Compound, Case, Theory, Remark, Result
α-cristobalite SiO2(101) surface with 4.9 single silanol groups per nm², "C atom (in C16H36MgN4; bonded to H, N and 2 C; one of 4 alike) of reacted bis(N,N'-diisopropylacetamidinato)magnesium (turned into C16H36MgN4 (with H2 from the slab, on O)), adsorbate coverage of 0.61 per nm²", r2SCAN ΔSCF on r2SCAN+rVV10 geometries, not checked against measurements; other products may be lower, "core-level C 1s binding-energy shift (relative to C bonded to H, N and 2 C in gaseous Mg(iPr-amd)2) 1.02 eV; initial-state part of the C 1s shift (relative to C bonded to H, N and 2 C in gaseous Mg(iPr-amd)2) 1.59 eV; final-state (screening) part of the C 1s shift (relative to C bonded to H, N and 2 C in gaseous Mg(iPr-amd)2) -0.57 eV"
clean α-Al2O3(0001) surface, "C atom (bonded to 2 C and N) of intact adsorbed aniline, adsorbate coverage of 0.73 per nm²", r2SCAN ΔSCF on r2SCAN+rVV10 geometries, not checked against measurements, C 1s core-level shift relative to C bonded to N and 2 C in gas-phase aniline 0.62 eV; initial-state part of the C 1s shift (relative to C bonded to N and 2 C in gaseous aniline) 1.74 eV; final-state (screening) part of the C 1s shift (relative to C bonded to N and 2 C in gaseous aniline) -1.12 eV
bare Ru(0001) surface, "C atom (bonded to 3 H and O) of intact adsorbed MeOH, adsorbate coverage of 0.99 per nm²", r2SCAN ΔSCF on r2SCAN+rVV10 geometries, not checked against measurements, "core-level C 1s binding-energy shift (relative to C bonded to 3 H and O in gaseous MeOH, after adding the adsorbate-free surface's work function) -1.22 eV; initial-state part of the C 1s shift (relative to C bonded to 3 H and O in gaseous MeOH, after adding the adsorbate-free surface's work function) 1.49 eV; final-state (screening) part of the C 1s shift (relative to C bonded to 3 H and O in gaseous MeOH, after adding the adsorbate-free surface's work function) -2.71 eV"
clean monoclinic HfO2(-111) surface, "C atom (in C3H9Si; bonded to 3 H and Si; one of 3 alike) of the adsorbed product of the step SiMe3Cl → SiMe3* + Cl*, adsorbate coverage of 0.76 per nm²", PBEsol ΔSCF on r2SCAN+rVV10 geometries, not checked against measurements; the product may have lower forms, "C 1s photoelectron line shift in binding energy, with C coordinated to 3 H and one Si in TMCS vapor set to zero -1.08 eV"